Calculated properties

We ran r²SCAN+rVV10 on HfSe3 [P21/m] and found that its density is 7.30 g/cm³, its energy relative to competing phases is -14 meV/atom and its E_coh is 4.88 eV per atom.

When the (0001) facet of La4CaSi3O13 [P-3] is calculated with DD-RSH-CAM, as a correction to r²SCAN+rVV10, the ionization energy (IE) calculated with the DD-RSH-CAM hybrid functional is 6.92 eV and the DD-RSH-CAM electron affinity is -1.05 eV.

We ran r²SCAN on BeFe2B2 [P4/mbm] and found that its density is 6.04 g/cm³, its energy relative to competing phases is -66 meV/atom, its E_coh is 5.41 eV per atom and its electronic density of states at the Fermi level N(E_F) is 0.26 per eV per atom.

We ran r²SCAN+U on Fe2La2BaO7 [I4/mmm] and found that its bulk modulus is 159 GPa.

When RbRu2O6 [P-31m] is calculated with r²SCAN (remark: the magnetic order is undecided), the net magnetic moment μ is 0.00 μB per atom.

We ran HSE06 on Zn4PS2Br [Pmn21] and found that its V/N is 21.8 Å³ per atom.

We ran r²SCAN on Ir6Y2B [Fm-3m] and found that its shear elastic modulus is 123 GPa and its elastic modulus (E) is 314 GPa.

We ran r²SCAN+U on the (010) facet of MoTaO4 [Cmmm] and found that its ionisation energy is 5.59 eV.

When the (123) facet of GaLi3K2Se4 [Ibam] is calculated with r²SCAN, the γ_surf is 0.32 J/m^2.

We ran r²SCAN on Ba2C6O [P-3m1] and found that its formation energy from the elements is -0.68 eV per atom.

When Zn2Mg5O7 [R-3m] is calculated with HSE06, the calculated E_gap is 4.37 eV.

We ran r²SCAN on TiHgO3 [C2/m] and found that its V/N is 13.2 Å³ per atom.